{"compound": "TiN (100), bare", "system": "tricarbonyl(trimethylenemethane)ruthenium adsorbed on a full inhibitor layer of 2,2,6,6-tetramethyl-3,5-heptanedione (enol) (bound by Hthd → C11H19O2* + ½ H2; 1.7 per nm²), less one molecule per cell,, 1.78 nm² surface unit cell", "method": "transition-state theory on optB88-vdW//r2SCAN+rVV10", "remark": "not checked against measurements; its electronic state is in doubt; with estimated vibrations", "Arrhenius activation energy of molecular desorption (250 °C) [eV]": 1.35, "log10 of the rate constant of molecular desorption in s⁻¹ (150 °C)": 3.6, "log10 of the rate constant of molecular desorption in s⁻¹ (250 °C)": 6.7, "log10 of the rate constant of molecular desorption in s⁻¹ (350 °C)": 8.7}